[r2SCAN meta-GGA] CaZnSbH [P3m1]: electrons per atom (filled shells, Zn 3d) = 10, band centre from the valence band top (filled shells, Zn 3d) = -7.63 eV, electrons per atom (filled shells, Sb 5s) = 1.8, band centre from the valence band top (filled shells, Sb 5s) = -9.37 eV, electrons per atom (filled shells, Sb 5p) = 4.8, band centre from the valence band top (filled shells, Sb 5p) = -2.33 eV
[r2SCAN+rVV10] C6H8Cl2N2Pd [P2/c]: field gradient Vzz (N) = -3.86 ×10²¹ V/m², field gradient's asymmetry (N) = 0.77, quadrupole coupling size (N) = 1.91 MHz, highest NQR line (N) = 1.80 MHz, field gradient Vzz (Cl) = 15.9 ×10²¹ V/m², field gradient's asymmetry (Cl) = 0.25
[r2SCAN meta-GGA] MnPd6Sn [P4/mmm]: unscreened plasma energy of free electrons = 4.57 eV, plasmonic quality −ε1/ε2 at 633 nm = 0.11, sunlight absorbed by an opaque piece = 37 %, daylight through a 10 nm film = 18 %, width of hyperbolic range = 0.00 eV, mean interband ε2 from 800 to 2500 nm = 37
[r2SCAN meta-GGA] CsAsF4 [P21]: mean electron mass = 1.70 electron masses
[r2SCAN+rVV10] Rb2TiCl5F [I4mm]: energy of formation = -2.41 eV per atom
[r2SCAN meta-GGA] LaMgB [Cmcm]: mean Bader basin volume (La) = 25.2 Å³, mean Bader basin volume (Mg) = 26.9 Å³, mean Bader basin volume (B) = 13.4 Å³
[r2SCAN meta-GGA] LaFe4B [P6/mmm]: net moment = 1.44 μB per atom
[r2SCAN meta-GGA] Pr2CuO4 [Cmce]: nearest neighbours (Cu–O) = 1.90 Å, nearest neighbours (Pr–O) = 2.34 Å
[r2SCAN meta-GGA] TlZnBe3F9 [P-6c2]: volume = 13.3 Å³ per atom
[r2SCAN meta-GGA] LuMnSi [Pnma]: resistivity times mean free path along worst axis = 30.6 ×10⁻¹⁶ Ω m²
[r2SCAN meta-GGA] Ca2AgZn16 [R3m]: resistivity times mean free path along worst axis = 17.5 ×10⁻¹⁶ Ω m²
[r2SCAN meta-GGA] Cs3RbZn2Sn2 [Pm]: electrons per atom (filled shells, Sn 5s) = 1.7, band centre from the valence band top (filled shells, Sn 5s) = -6.46 eV, electrons per atom (filled shells, Sn 5p) = 4.0, band centre from the valence band top (filled shells, Sn 5p) = -1.09 eV